Simulation summary

LAK on r2SCAN geometries gives a Zn atom (bonded to 4 O; 3.13 Å from the defect) at an O vacancy holding one H (charge -1; as H on metal; the missing O was bonded to 2 In and 1 Ga; nearest metals Ga at 2.0 Å, In at 2.4 Å, In at 2.4 Å, Zn at 3.1 Å and Ga at 3.1 Å) in a-InGaZnO (In:Ga:Zn = 2:1:3) (remark: such values missed their lab check; a learned potential made the glass; it may ionize in a larger cell; metals trap two of the electrons, and in HSE06 such forms are almost never as stable as charge +1; includes a lasting rearrangement of the glass) a quadrupole coupling C_Q of ⁶⁷Zn of 26.3 MHz.

LAK on r2SCAN geometries gives a Zn atom (bonded to 4 O; to 5 O without the defect; 3.57 Å from the defect) at interstitial H (charge -1; as H on metal; nearest metals Zn at 1.7 Å, Zn at 1.8 Å, Zn at 2.2 Å, Zn at 2.7 Å and Zn at 2.7 Å) in amorphous InZnO_x (In/Zn = 1/5) (remark: such values missed their lab check; a learned potential made the glass; usually not the lowest form at this charge) a quadrupole coupling C_Q of ⁶⁷Zn of -15.4 MHz.

HSE06 on r2SCAN geometries gives a Zn atom (neighbours O at 1.87, 1.90, 2.02 and 2.23 Å; nearest metal Zn at 2.86 Å; 2.55 Å from the defect) at an O vacancy (charge +2; the missing O was bonded to 1 In and 3 Zn; nearest metals Zn at 1.8 Å, In at 2.5 Å, Zn at 2.5 Å, Zn at 2.6 Å and In at 3.3 Å) in amorphous In-Zn oxide (In:Zn = 1:2) (remark: such values missed their lab check; a learned potential made the glass; includes a lasting rearrangement of the glass; the sign means little, as η is near 1) a quadrupole coupling C_Q of ⁶⁷Zn of -35.4 MHz and a field-gradient asymmetry η of 0.91.

DFT-r2SCAN predicts that a Zn atom (bonded to 4 O; 3.99 Å from the defect) at an O vacancy holding one H (charge -1; as H on metal; the missing O was bonded to 1 In, 1 Ga and 1 Zn; nearest metals Ga at 1.6 Å, Zn at 1.7 Å, In at 2.5 Å, Zn at 3.2 Å and Ga at 3.2 Å) in a-InGaZnO (In:Ga:Zn = 1:2:1) (remark: such values missed their lab check; a learned potential made the glass; metals trap two of the electrons, and in HSE06 such forms are almost never as stable as charge +1) has a quadrupole coupling C_Q of ⁶⁷Zn of -20.7 MHz and a field-gradient asymmetry η of 0.88.

LAK on r2SCAN geometries gives a Zn atom (bonded to 4 O; 3.60 Å from the defect) at interstitial H (charge +1; as a hydroxyl; nearest metals Zn at 2.4 Å, Zn at 2.4 Å, Zn at 2.5 Å, Zn at 2.7 Å and In at 2.7 Å) in a-InGaZnO (In:Ga:Zn = 1:1:4) (remark: such values missed their lab check; a learned potential made the glass; the sign means little, as η is near 1) a quadrupole coupling C_Q of ⁶⁷Zn of 14.9 MHz.

LAK on r2SCAN geometries predicts that a Zn atom (bonded to 4 O; to 5 O without the defect; 2.35 Å from the defect) at an O vacancy holding one H (charge +1; as H on metal; the missing O was bonded to 2 Ga and 2 Zn; nearest metals Zn at 1.8 Å, Ga at 1.9 Å, Ga at 2.4 Å, Zn at 2.4 Å and Ga at 3.5 Å) in a-InGaZnO (In:Ga:Zn = 1:3:6) (remark: such values missed their lab check; a learned potential made the glass) has a quadrupole coupling C_Q of ⁶⁷Zn of -22.1 MHz.

LAK on r2SCAN geometries gives a Zn atom (bonded to 4 O; 3.43 Å from the defect) at an O vacancy holding one H (charge +1; as H on metal; the missing O was bonded to 2 Ga and 1 Zn; nearest metals Ga at 1.8 Å, Ga at 1.9 Å, Zn at 2.6 Å, Zn at 2.9 Å and Ga at 3.3 Å) in amorphous GaZnO_x (Ga/Zn = 1/1) (remark: such values missed their lab check; a learned potential made the glass) a quadrupole coupling C_Q of ⁶⁷Zn of -29.7 MHz.

HSE06 on r2SCAN geometries predicts that a Zn atom (bonded to 5 O; to 4 O without the defect; 3.79 Å from the defect) at an O vacancy holding one H (charge -1; as H on metal; the missing O was bonded to 2 In and 2 Zn; nearest metals In at 1.7 Å, In at 2.0 Å, Zn at 2.3 Å, Zn at 2.9 Å and Ga at 3.6 Å) in a-InGaZnO (In:Ga:Zn = 5:1:3) (remark: such values missed their lab check; a learned potential made the glass; it may ionize in a larger cell; metals trap two of the electrons, and in HSE06 such forms are almost never as stable as charge +1) has a quadrupole coupling C_Q of ⁶⁷Zn of -17.4 MHz.

HSE06 on r2SCAN geometries gives a Zn atom (bonded to 5 O; to 4 O without the defect; 3.85 Å from the defect) at an O vacancy (charge +2; the missing O was bonded to 2 Ga and 2 Zn; nearest metals Ga at 1.7 Å, Zn at 2.1 Å, Ga at 2.5 Å, Zn at 2.7 Å and Ga at 3.1 Å) in amorphous InGaZnO4 of low density (4.75 g/cm³) (remark: such values missed their lab check; a learned potential made the glass; includes a lasting rearrangement of the glass; the sign means little, as η is near 1) a quadrupole coupling C_Q of ⁶⁷Zn of -19.4 MHz.

HSE06 on r2SCAN geometries predicts that a Zn atom (bonded to 4 O; 3.73 Å from the defect) at an O vacancy holding two H (charge +2; as one H on metal and a hydroxyl; the missing O was bonded to 3 In and 1 Zn; nearest metals Zn at 1.9 Å, In at 2.1 Å, In at 2.2 Å, Ga at 3.7 Å and In at 3.8 Å) in a-InGaZnO (In:Ga:Zn = 2:1:2) (remark: such values missed their lab check; a learned potential made the glass) has a quadrupole coupling C_Q of ⁶⁷Zn of 16.0 MHz.

LAK on r2SCAN geometries predicts that a Zn atom (bonded to 4 O; 3.78 Å from the defect) at interstitial H (charge +1; as a hydroxyl; nearest metals Zn at 2.3 Å, Zn at 2.4 Å, Zn at 2.4 Å, Ga at 2.6 Å and Zn at 3.1 Å) in amorphous GaZnO_x (Ga/Zn = 1/5) (remark: such values missed their lab check; a learned potential made the glass; includes a lasting rearrangement of the glass) has a quadrupole coupling C_Q of ⁶⁷Zn of 21.9 MHz.

HSE06 on r2SCAN geometries gives a Zn atom (bonded to 4 O; 3.51 Å from the defect) at an O vacancy holding one H (charge -1; as H on metal; the missing O was bonded to 2 In, 1 Ga and 1 Zn; nearest metals Zn at 2.0 Å, In at 2.2 Å, In at 2.3 Å, Ga at 2.5 Å and Ga at 3.3 Å) in a-InGaZnO (In:Ga:Zn = 4:1:1) (remark: such values missed their lab check; a learned potential made the glass; it may ionize in a larger cell; metals trap two of the electrons, and in HSE06 such forms are almost never as stable as charge +1) a quadrupole coupling C_Q of ⁶⁷Zn of 14.6 MHz.